Calculated properties

When Sc2FeRuIn2 in Amm2, #38 is calculated with SOGGA, the Voigt–Reuss–Hill shear modulus is 62.88 GPa, the Hill-averaged Young's modulus is 161.1 GPa, the isotropic Poisson ratio (VRH) is 0.281, the polycrystalline longitudinal sound velocity is 5.175 km s⁻¹, the transverse sound velocity v_t of the polycrystalline aggregate is 2.858 km s⁻¹ and the Debye temperature Θ_D from the average sound velocity is 367.8 K. When Cs2H6GeO6 in R-3, #148 is calculated with DFT (PBEsol), the Voigt–Reuss–Hill shear modulus is 5.11 GPa, the Hill-averaged Young's modulus is 14.18 GPa, the single-crystal elastic constant C11 is 37.39 GPa, the single-crystal elastic constant C12 is 20.59 GPa and the single-crystal elastic constant C13 is 18.97 GPa. When MgCu2Zn3 in P6/mmm is calculated with PET-OMAD-S (machine-learned potential), the Voigt–Reuss–Hill shear modulus is 49.95 GPa, the Hill-averaged Young's modulus is 127.2 GPa, the single-crystal elastic constant C11 is 151.9 GPa, the single-crystal elastic constant C12 is 58.99 GPa, the single-crystal elastic constant C13 is 57.39 GPa and the single-crystal elastic constant C33 is 196.4 GPa. When SrInGaSnO6 in R3, #146 is calculated with DFT (PBEsol), the Voigt–Reuss–Hill shear modulus is 56.05 GPa, the Hill-averaged Young's modulus is 148.9 GPa, the single-crystal elastic constant C11 is 253.9 GPa, the single-crystal elastic constant C12 is 130.8 GPa and the single-crystal elastic constant C13 is 84.15 GPa. When In4Al3P6Bi in Cm, #8 is calculated with DFT (PBEsol), the Voigt–Reuss–Hill shear modulus is 33.62 GPa, the Hill-averaged Young's modulus is 86.53 GPa, the isotropic Poisson ratio (VRH) is 0.287, the polycrystalline longitudinal sound velocity is 4.981 km s⁻¹ and the transverse sound velocity v_t of the polycrystalline aggregate is 2.724 km s⁻¹. When LuGaSe2 in R-3m is calculated with PET-OMat-S (machine-learned potential), the Voigt–Reuss–Hill shear modulus is 25.95 GPa, the Hill-averaged Young's modulus is 64.08 GPa, the single-crystal elastic constant C11 is 78.20 GPa, the single-crystal elastic constant C12 is 21.87 GPa, the single-crystal elastic constant C13 is 24.44 GPa and the single-crystal elastic constant C33 is 65.30 GPa. When Nb3V3Al2 in I4mm, #107 is calculated with PET-OMat-S (machine-learned potential), the Voigt–Reuss–Hill shear modulus is 42.24 GPa, the Hill-averaged Young's modulus is 115.8 GPa, the highest phonon frequency at q = 0 for the cell used in the calculation is 323.2 cm⁻¹, the ΔE_mix vs. P4/mmm V3Al and P4/mmm Nb3Al is 49.11 meV per atom, the isotropic Poisson ratio (VRH) is 0.370 and the polycrystalline longitudinal sound velocity is 5.693 km s⁻¹. We ran MACE-MPA-0 (machine-learned potential) on Li2TaNbO6 in P1, #1 and found that its Voigt–Reuss–Hill shear modulus is 33.72 GPa, its Hill-averaged Young's modulus is 86.86 GPa, its highest phonon frequency at q = 0 for the cell used in the calculation is 745.5 cm⁻¹, its ΔE_mix vs. P-1 LiTaO3 and P-1 LiNbO3 is -0.725 meV per atom, its isotropic Poisson ratio (VRH) is 0.288 and its polycrystalline longitudinal sound velocity is 4.778 km s⁻¹.